Calculated properties

- LiMoF4 (Cmmm): harmonic phonons (r²SCAN+U, with PBE+U's Born charges) lowest optical phonon at Γ (negative if imaginary) by r2SCAN+U 53 cm⁻¹, highest phonon at Γ without the LO shift by r2SCAN+U 541 cm⁻¹, lowest phonon among the waves that double the cell (negative if imaginary) by r2SCAN+U 64 cm⁻¹, most imaginary phonon (negative, or 0 if there is none) by r2SCAN+U 0 cm⁻¹, top of the phonon spectrum by r2SCAN+U 607 cm⁻¹, mean phonon frequency by r2SCAN+U 289 cm⁻¹